Computed values

Task: estimate the DFT-PBEsol result for the Se_P defect (next to 4 Al) in GaAl4P5 (gallium aluminum phosphide) (I-4) (1 in every 15 substituted).
Answer: substitution energy 0.50 eV

Task: estimate the DFT (r2SCAN) result for the W_Zr defect (site 2 of 2) in Zr3Ta2C5 (zirconium tantalum carbide) (C2/m) (1 in every 9 substituted) (remark: doubtful).
Answer: substitution energy 2.76 eV